Simulation summary

reaction of HCl(aq) with the low-k SiOCH model cluster Si(OSiH3)2(CH3)-OSiH3 that cleaves the Si–O bond, 3 additional explicit water molecules, 1 M preassociated etchant, alternative associative pathway, not the lowest path found
functional: ωB97M-V/C-PCM//B3LYP-D4
remark: this method missed its lab check
maximum Gibbs energy rise from the reactants or any minimum to a later transition state at 25 °C: 90.5 kJ mol⁻¹

the aqueous cleavage of the Si-O bond of Si(CH3)2(OH)-OSiH3 (a cluster model of a low-k organosilicate) by H3PO4, 3 further explicit waters, etchant at 1 mol/L, direct path with no adduct
functional: ωB97M-V/SMD//B3LYP-D4
remark: this method missed its lab check
maximum Gibbs energy rise from the reactants or any minimum to a later transition state at 25 °C: 97.7 kJ mol⁻¹
log10(k_Eyring/s⁻¹) per bond at 25 °C with 1 mol/L etchant: -4.3
decimal logarithm of the second-order Eyring rate coefficient per bond in dm³ mol⁻¹ s⁻¹ at 25 °C and infinite dilution: -4.3

the aqueous cleavage of the Ta-O bond of TaO(OH)2-OTaO(OH)2 (a cluster model of Ta2O5) by NH3, 3 further explicit waters, etchant at 1 mol/L, a path on which the metal first binds the new group
functional: ωB97M-V/C-PCM//B3LYP-D4
remark: this method missed its lab check; the metal has fewer neighbors than in many solids, so may react far more easily than its film; the metal may hold too few waters; ωB97M-V's barriers on metals are below measured ones; forms with a further bridge, which can be much lower, were left out
maximum Gibbs energy rise from the reactants or any minimum to a later transition state at 25 °C: 86.0 kJ mol⁻¹
log10(k_Eyring/s⁻¹) per bond at 25 °C with 1 mol/L etchant: -2.3

wet-etch reaction in which aqueous H3O⁺ hydrolyzes the P-O bond of PO(OH)2-OPO(OH)2 (a molecular model of phosphosilicate glass), 1 M etchant, 3 more waters treated explicitly, associative channel
functional: ωB97M-V/C-PCM//B3LYP-D4
remark: this method missed its lab check; probably too high, as the hydronium must stay beside the bond
maximum Gibbs energy rise from the reactants or any minimum to a later transition state at 25 °C: 78.5 kJ mol⁻¹
log10(k_Eyring/s⁻¹) per bond at 25 °C with 1 mol/L etchant: -1.0

Si–H bond cleavage in the silicon cluster model SiH(SiH3)2-H by OH⁻ in aqueous solution, 1 M etchant, 2 more waters treated explicitly, associative channel
functional: ωB97M-V/SMD//B3LYP-D4
remark: this method missed its lab check; rough, as its top isn't a saddle
maximum Gibbs energy rise from the reactants or any minimum to a later transition state at 25 °C: 62.2 kJ mol⁻¹
log10(k_Eyring/s⁻¹) per bond at 25 °C with 1 mol/L etchant: 1.9
decimal logarithm of the second-order Eyring rate coefficient per bond in dm³ mol⁻¹ s⁻¹ at 25 °C and infinite dilution: 1.9

H3PO4-induced Si–O scission of Si(OSiH3)2(NH2)-OSiH3 (SiON cluster model) in water, 1 M etchant, 3 more waters treated explicitly, associative channel
functional: r²SCAN-D4/SMD//B3LYP-D4
remark: this method missed its lab check; probably overstates the barrier, as another protonated group would leave first
maximum Gibbs energy rise from the reactants or any minimum to a later transition state at 25 °C: 52.1 kJ mol⁻¹
log10(k_Eyring/s⁻¹) per bond at 25 °C with 1 mol/L etchant: 3.7

aqueous-phase scission of the silicon–oxygen bond in Si(OSiH3)F2-OSiH3 (a molecular model for SiO2) by the H2PO4⁻ ion, 1 M etchant, 3 more waters treated explicitly, associative channel
functional: ωB97M-V/C-PCM//B3LYP-D4
remark: this method missed its lab check
maximum Gibbs energy rise from the reactants or any minimum to a later transition state at 25 °C: 41.6 kJ mol⁻¹
log10(k_Eyring/s⁻¹) per bond at 25 °C with 1 mol/L etchant: 5.5

Ge–O bond breaking by H2SO4(aq) in the oxide of SiGe modeled as a Ge(OH)3-OSiH3 cluster, 3 additional explicit water molecules, 1 M preassociated etchant, associative pathway
functional: LC-ωPBE-D3(BJ)/SMD//B3LYP-D4
remark: this method missed its lab check
maximum Gibbs energy rise from the reactants or any minimum to a later transition state at 25 °C: 45.3 kJ mol⁻¹
log10 of the Eyring rate constant per bond (s⁻¹) at 25 °C and 1 M preassociated etchant: 4.9

neutral Sn–O bond hydrolysis in Sn(OH)3–OSn(OH)3 (SnO2 cluster model) in water, 1 further explicit water, in pure water, hydrolysis
functional: PBE0-D3(BJ)/SMD//B3LYP-D4
remark: this method missed its lab check; the metal has fewer neighbors than in many solids, so may react far more easily than its film; the metal may hold too few waters; ωB97M-V's barriers on metals are below measured ones; forms with a further bridge, which can be much lower, were left out
maximum Gibbs energy rise from the reactants or any minimum to a later transition state at 25 °C: 27.4 kJ mol⁻¹
log₁₀(k_TST/s⁻¹) per bond (pure H₂O, 25 °C): 8.0

Ti–O bond cleavage in Ti(OH)3-OTi(OH)3 (TiO2 cluster model) by two HF molecules in aqueous solution, 3 more waters included explicitly, 1 mol dm⁻³ etchant with its components already associated, metal first takes up the new ligand
functional: r²SCAN-D4/SMD//B3LYP-D4
remark: this method missed its lab check; the metal has fewer neighbors than in many solids, so may react far more easily than its film; the metal may hold too few waters; ωB97M-V's barriers on metals are below measured ones; forms with a further bridge, which can be much lower, were left out
maximum Gibbs energy rise from the reactants or any minimum to a later transition state at 25 °C: 40.1 kJ mol⁻¹
log10 of the Eyring rate constant per bond (s⁻¹) at 25 °C and 1 M preassociated etchant: 5.8

HOCl-induced oxidation in water of the Ge–Si linkage in a Ge(SiH3)(OH)2–SiH3 cluster representing SiGe, pathway other than the lowest located, oxidation via two or more elementary steps, 3 additional waters treated explicitly, 1 molar etchant
functional: PBE0-D3(BJ)/SMD//B3LYP-D4
remark: this method missed its lab check; ωB97M-V's barriers for Ge and SiGe are far above those from measured etch rates
maximum Gibbs energy rise from the reactants or any minimum to a later transition state at 25 °C: 66.9 kJ mol⁻¹

the aqueous cleavage of the Si-N bond of Si(NH2)3-N(CH3)SiH3 (a cluster model of SiCN) by HF2⁻, 3 further explicit waters, etchant at 1 mol/L, associative path
functional: r²SCAN-D4/SMD//B3LYP-D4
remark: this method missed its lab check; probably overstates the barrier, as another protonated group would leave first; ωB97M-V's Si-N barriers are far below those from measured etch rates
maximum Gibbs energy rise from the reactants or any minimum to a later transition state at 25 °C: 57.7 kJ mol⁻¹
log10(k_Eyring/s⁻¹) per bond at 25 °C with 1 mol/L etchant: 2.7